First-principles data

the aqueous cleavage of the Si-N bond of Si(NH2)3-NHSiF3 (a cluster model of silicon nitride) by HF with H3O⁺ (3 further explicit waters, etchant at 1 mol/L, its parts already together, associative path) was studied in ωB97M-V/SMD//B3LYP-D4 (remark: this method missed its lab check), where its electronic energy of the fourth transition state relative to the separated reactants (4 H transfers) equals -170.6 kJ/mol.
the reaction of H3PO4 with the SiF2O(SiH2O) ring (a cluster representing strained SiO2) in water that breaks the Si–O bond of SiF2-O (3 further explicit waters, etchant at 1 mol/L, associative path) was studied in ωB97M-V/SMD//B3LYP-D4 (remark: this method missed its lab check), where its electronic energy of the fourth transition state relative to the separated reactants (H transfer) equals -86.1 kJ/mol, its electronic energy of the fourth intermediate relative to the separated reactants (adduct) equals -91.4 kJ/mol, its electronic energy of the fifth transition state relative to the separated reactants (Si-O breaks) equals -87.5 kJ/mol and its electronic energy of the product complex relative to the separated reactants equals -151.9 kJ/mol.
Si-N bond breaking by H2O in the water-solvated SiF3-N(CH3)2 cluster model of SiCN (3 further explicit waters, in pure water, associative path) was studied in ωB97M-V/SMD//B3LYP-D4 (remark: this method missed its lab check), where its electronic energy of the fourth transition state relative to the separated reactants (Si-N breaks and 2 H transfers) equals -58.2 kJ/mol and its electronic energy of the product complex relative to the separated reactants equals -167.3 kJ/mol.